WC predicts that ordered TiPtGe0.5Si0.5 in P-4m2 has an orientationally averaged effective hole mass (harmonic average) of 0.698 m0.
PBE+D4 predicts that InGa2AlAs4 in P-4m2 has an orientationally averaged effective hole mass (harmonic average) of 0.073 m0.
optB88-vdW predicts that cubic aluminum antimonide (+2.25% uniaxial strain along [111]) has an orientationally averaged effective hole mass (harmonic average) of 0.156 m0, a total energy per atom referenced to zero strain of 4.125 meV/atom and a tension-positive uniaxial stress of 1.962 GPa. Measurements on unstrained AlSb (zincblende, F-43m) find a hole mass of 0.4 m_e (300 K).
PBE+D4 predicts that ordered Cs0.25Rb0.75H in Pm-3m has an orientationally averaged effective hole mass (harmonic average) of 0.782 m0, a Hill shear modulus of 9.01 GPa, an E_Hill of 21.48 GPa, an enthalpy of mixing ΔH_mix from the Fm-3m end members CsH and RbH of 10.86 meV/atom, a ν (Hill average) of 0.191 and a longitudinal acoustic velocity (polycrystalline average) of 2.847 km s⁻¹.
LDA gives In1 Na1 Se2 in R-3m (on the lattice of NaInS2) an orientationally averaged effective hole mass (harmonic average) of 0.582 m0.
PBEsol gives calcium fluoride (CaF2) in Fm-3m (+2% biaxial strain in the (111) plane, other dimensions held) an orientationally averaged effective hole mass (harmonic average) of 1.973 m0, a total energy per atom referenced to zero strain of 4.942 meV/atom and a mean in-plane stress σ_∥ (positive = tensile) of 3.549 GPa.
PBE predicts that sodium oxide (Na2O) in Fm-3m (remark: doubtful) has an orientationally averaged effective hole mass (harmonic average) of 1.320 m0.
r2SCAN+D4 predicts that sphalerite-type cadmium telluride (-1.5% biaxial strain in the (110) plane, other dimensions held) has an orientationally averaged effective hole mass (harmonic average) of 0.213 m0, a total energy per atom referenced to zero strain of 5.448 meV/atom and a mean in-plane stress σ_∥ (positive = tensile) of -1.525 GPa. In experiments on unstrained CdTe (F-43m), the hole mass is 0.72 m_e.
PW91 gives zinc-blende ZnS in F-43m (at 3 GPa) an orientationally averaged effective hole mass (harmonic average) of 0.372 m0. Experiment gives ZnS (zincblende, F-43m) at ambient pressure a hole mass of 0.59 m_e (300 K).
GFN1-xTB (tight binding) gives silicon carbide (SiC) in P3m1 (at 7.5 GPa) an orientationally averaged effective hole mass (harmonic average) of 0.935 m0. As measured, SiC (α, P63mc) at ambient pressure has a hole mass of 1 m_e (weighted average).
LDA gives zinc-blende cadmium sulfide in F-43m (-1.5% biaxial strain in the (111) plane) an orientationally averaged effective hole mass (harmonic average) of 0.284 m0, a total energy per atom referenced to zero strain of 3.640 meV/atom and a mean in-plane stress σ_∥ (positive = tensile) of -1.633 GPa. Experimentally, unstrained CdS (wurtzite, zincblende) has a hole mass of 0.8 m_e (300 K).
PBEsol gives Al1 N3 Sc1 Y1 in P3m1 (remark: doubtful: the gap is so narrow that the bands may be inverted) an orientationally averaged effective hole mass (harmonic average) of 0.426 m0.